First-principles data

formula & symmetry & case & method & result \\
\hline
Rb2FeZnF6 & R3m & - & DFT (r2SCAN) & maximum spin magnetic moment on a single atom 3.710 μB \\
Fe2 Mn1 Pd9 & P4/mmm & on the lattice of MnFe2Ni9 & LDA (VWN) & electronic density of states near the Fermi level (within about 0.4 eV) 0.951 states/eV per atom; spin polarisation near the Fermi level -14.73 %; maximum spin magnetic moment on a single atom 3.220 μB \\